First-principles data

With r²SCAN, we obtain for YPt<sub>5</sub>Ge<sub>2</sub> [#71] an elastic stiffness constant C<sub>44</sub> of 48.8 GPa, an elastic stiffness constant C<sub>55</sub> of 69.0 GPa and an elastic stiffness constant C<sub>66</sub> of 46.8 GPa.
Calculations on Ir<sub>4</sub>Ge<sub>5</sub> [#116] with r2SCAN shifted to the HSE06 gap yield a n<sub>⊥c</sub> (λ = 589 nm) of 4.68 and a refractive index along the c axis at 589 nm of 5.19.
With r2SCAN+U, we obtain for CoTiV<sub>4</sub>O<sub>12</sub> [#5] a bulk modulus of 56 GPa.
Calculations on PtCu<sub>5</sub> [#8] with r²SCAN yield a σ<sub>abs</sub>/V for a small spherical nanoparticle in water at λ = 400–700 nm of 19 μm²/μm³ and a σ<sub>abs</sub>/V for a small spherical nanoparticle in water at λ = 700–1350 nm of 4.4 μm²/μm³.
With r²SCAN, we obtain for Y<sub>2</sub>CuIn<sub>3</sub> [#156] a mean net atomic charge of Y from Bader analysis of 1.57 e, a mean net atomic charge of Cu from Bader analysis of -0.80 e and a mean net atomic charge of In from Bader analysis of -0.78 e.
With r2SCAN+rVV10, we obtain for BaLaBi2S6 [P21/c] a zz component of the Ba electric-field-gradient tensor in its principal axis system of 6.60 ×10²¹ V/m², a Ba quadrupolar asymmetry parameter η<sub>Q</sub> of 0.44, a size of the Ba NMR quadrupolar coupling C<sub>Q</sub> of 37.7 MHz, a highest Ba NQR frequency of 19.4 MHz, a zz component of the La electric-field-gradient tensor in its principal axis system of 5.35 ×10²¹ V/m² and a La quadrupolar asymmetry parameter η<sub>Q</sub> of 0.88.
Calculations on CrFe<sub>2</sub>AlC [#123] with r²SCAN yield a chromium site moment of 0.34 Bohr magnetons.
With r²SCAN, we obtain for SrZn4Ga3 [P4/mmm] an unscreened Drude plasma frequency ħω_p of 5.88 eV, a minimum unscreened plasma energy over polarizations of 4.91 eV, an energy of the lowest plasmon mode of 12.46 eV, a −ε<sub>1</sub>/ε<sub>2</sub> at 633 nm of 0.02, a total solar absorptance of an opaque surface of 35 % and a luminous transmittance of a 10 nm thick film of 24 %.
With r2SCAN shifted to the HSE06 gap, we obtain for ZnCm<sub>2</sub>(SO<sub>4</sub>)<sub>2</sub>(TeO<sub>3</sub>)<sub>2</sub> [#2] a refractive index in the long-wavelength limit of 1.82, a high-frequency dielectric constant of 3.33, a n(589 nm) of 1.85, a birefringence Δn at long wavelengths of 0.076, an optical birefringence at 589 nm of 0.084 and a V-number of 46.
With r²SCAN, we obtain for Zr2Cu2In [P4/mbm] a CIELAB lightness of 79, an a* value of -2, a CIE 1976 b* coordinate of 4 and a chroma in the CIE L*a*b* colour space of 4.
With r²SCAN, we obtain for Au<sub>3</sub>GeSb [#12] a ρλ product along the least favorable axis of 30.0 ×10⁻¹⁶ Ω m².
With r²SCAN, we obtain for BaHfS3 [P4/mbm] a conduction-band density-of-states effective mass of 0.77 mₑ, a conduction band effective density of states N<sub>c</sub> at 300 K of 1.7e+19 per cm³, a ΔE to next CB of 0.00 eV, a hole effective mass m<sub>h</sub>* of 0.81 mₑ, a m<sub>h</sub>* (DOS) of 1.6 mₑ and a valence-band effective DOS at 300 K of 5e+19 per cm³.
Calculations on Rb<sub>2</sub>YBiTe<sub>4</sub> [#10] with r2SCAN+rVV10 yield an enthalpy of formation of -1.19 eV atom⁻¹.
With r²SCAN, we obtain for Ni<sub>5</sub>SnSb [#123] a bulk modulus of 162 GPa.
With HSE06, we obtain for HgZrSe<sub>2</sub> [#166] a calculated E<sub>g</sub>^dir of 0.57 eV, a calculated band gap with SOC of 0.56 eV and a calculated lowest direct energy gap with spin–orbit effects of 0.56 eV.
With r2SCAN+rVV10 shifted to the HSE06 gap, we obtain for KNaTeBr<sub>6</sub> [#149] a refractive index in the long-wavelength limit of 2.09, a high-frequency dielectric constant of 4.37, a n(589 nm) of 2.27, a birefringence Δn at long wavelengths of 0.004, an optical birefringence at 589 nm of 0.013 and a V-number of 7.1.
Calculations on BaAlOsO<sub>6</sub> [#149] with r2SCAN shifted to the HSE06 gap yield a n<sub>⊥c</sub> (λ = 589 nm) of 2.55 and a refractive index along the c axis at 589 nm of 2.41.
Calculations on Cu2ICl3 [Pm] with r2SCAN+U+rVV10 yield an average volume per atom of 24.0 Å3/atom.
Calculations on Ba<sub>2</sub>Au<sub>3</sub>ZnIn<sub>4</sub> [#115] with r²SCAN yield an interband part of Im ε(ω) at a photon energy of 3 eV of 8.0 and an interband part of Im ε(ω) at a photon energy of 5 eV of 5.8.
Calculations on PdGeBi [#12] with r²SCAN yield an interband part of Im ε(ω) at a photon energy of 3 eV of 13 and an interband part of Im ε(ω) at a photon energy of 5 eV of 7.4.
With r²SCAN, we obtain for Co<sub>5</sub>Rh [#65] a zz component of the Rh electric-field-gradient tensor in its principal axis system of -1.06 ×10²¹ V/m² and a Rh quadrupolar asymmetry parameter η<sub>Q</sub> of 0.50.
With r²SCAN, we obtain for Pd<sub>6</sub>Ga<sub>2</sub>Sb [#189] a Pd–Ga nearest-neighbor distance of 2.50 Å and a Pd–Sb nearest-neighbor distance of 2.64 Å.
With r²SCAN, we obtain for Sr<sub>2</sub>Au<sub>2</sub>Ga [#12] a Sr 4d PDOS at E<sub>F</sub> (states/eV/Sr atom) of 0.70, an Au 5d PDOS at E<sub>F</sub> (states/eV/Au atom) of 0.079, a Ga 4s PDOS at E<sub>F</sub> (states/eV/Ga atom) of 0.047 and a Ga 4p PDOS at E<sub>F</sub> (states/eV/Ga atom) of 1.00.
With r²SCAN, we obtain for NbV2Ru3 [P4/mmm] a V–Ru nearest-neighbor distance of 2.49 Å and a Nb–Ru nearest-neighbor distance of 2.89 Å.